Task: estimate the r²SCAN result for monoclinic Mn3 Pt2 Se8 (space group C2/m).
Answer: total magnetic moment per atom 1.00 Bohr magnetons per atom

Task: estimate the r²SCAN result for Sr4Y2(Se2)(P2Se6)Se4 (space group P-1).
Answer: volumetric mass density 4.49 g/cm^3, energy relative to the most stable decomposition products 125 meV/atom and energy of cohesion 4.11 eV atom⁻¹

Q: What does r2SCAN+rVV10 give for orthorhombic Sb2 Sn2 Zn1 (space group Imma)?
A: The bulk modulus B is 49 GPa.

Q: What does GGA-PBEsol give for Ti2TaC2 (space group P-3m1)?
A: The formation energy is -0.77 eV atom⁻¹.